Calculated properties

tetragonal polymorph of ZrO₂ (P42/nmc) with 12.5% of its cations replaced by Si so that one cation plane normal to the polar phase's a axis is filled before the adjacent one is started, supercell of Zr₂₈Si₄O₆₄, σ_ij = 0 for all components by HSE06 hybrid DFT (remark: not checked against measurements; the tetragonal cell is distorted, and is tetragonal only on average) -> min(a_pc, b_pc, c_pc) 5.082 Å, intermediate axis length of the pseudocubic unit cell 5.093 Å, largest pseudocubic lattice parameter 5.163 Å
silicon-doped Hf₀.₅Zr₀.₅O₂, orthorhombic, space group Pbcn (No. 60), 12.5% cation-site doping, relaxed lattice parameters and positions (zero stress), one Hf₁₄Zr₁₄Si₄O₆₄ SQS, no configurational averaging by DFT (PBEsol) (remark: not checked against measurements) -> min(a_pc, b_pc, c_pc) 4.911 Å, intermediate axis length of the pseudocubic unit cell 5.065 Å, largest pseudocubic lattice parameter 5.314 Å
tetragonal P42/nmc Hf₀.₇₅Zr₀.₂₅O₂ with La substituting 6.25% of the cation sites and charge-compensating vacancies on 1.56% of the O sites, relaxed lattice parameters and positions (zero stress), one Hf₂₃Zr₇La₂O₆₃ SQS, no configurational averaging by r2SCAN meta-GGA (remark: not checked against measurements; the tetragonal cell is distorted, and is tetragonal only on average) -> min(a_pc, b_pc, c_pc) 5.124 Å, intermediate axis length of the pseudocubic unit cell 5.130 Å, largest pseudocubic lattice parameter 5.201 Å
antipolar orthorhombic (Pbca) ZrO2 with Lu on 12.5% of the cation sites and Ta on 12.5% of the cation sites, stress-free, one quasi-random Zr24Lu4Ta4O64 cell by DFT (PBEsol) (remark: not checked against measurements) -> min(a_pc, b_pc, c_pc) 5.021 Å, intermediate axis length of the pseudocubic unit cell 5.076 Å, largest pseudocubic lattice parameter 5.242 Å